- tetragonal BaBiCa (P4/nmm, no. 129): r²SCAN+rVV10 imaginary part of the dielectric constant due to interband transitions at 3 eV 12, imaginary part of the dielectric constant due to interband transitions at 5 eV 5.9
- Mn2Au8Al (C2/m): DFT-r2SCAN magnitude of the Mn spin magnetic moment with spin-orbit coupling 4.25 Bohr magnetons